Calculated properties

Task: estimate the optB88-vdW result for tetragonal ZnTiGa₂ in P4/mmm, No. 123.
Answer: heat of formation -0.35 eV atom⁻¹